Crystal, Functional, Remark, Thermochemical threshold energy at 0 K [eV]
gas-phase dissociative electron attachment e⁻ + W(OMe) → W + OCH3⁻, PBE0-D3(BJ)//ωB97X-D3(BJ), "not checked against measurements; includes a large, rough spin-orbit shift; a ground state's spin is unsure", 2.17
gas-phase dissociative ionization e⁻ + SnHMe → SnH + CH3⁺ + 2 e⁻, ωB97M-V//ωB97X-D3(BJ), not checked against measurements, 12.04